First-principles data

tungsten vacancy defect in the amorphous phase of Ni55W45, mean value over the sites sampled by RPBE on r2SCAN geometries (remark: not checked against measurements; a learned potential made the glass; only 1 site gave a value; sites were chosen for an easy hop of the host's atom) -> barrier for a neighbouring W atom to hop in 0.91 eV
tungsten vacancy defect in the amorphous phase of W4N, mean value over the sites sampled by r2SCAN meta-GGA (remark: not checked against measurements; a learned potential made the glass; sites were chosen for an easy hop of the host's atom) -> barrier for a neighbouring W atom to hop in 0.80 eV